Simulation summary

| Compound | Symmetry | Method | Average electron effective mass [m0] |
|---|---|---|---|
| Ca2Y4SO7 | R3m | r2SCAN+D3(BJ)-ATM | 0.74 |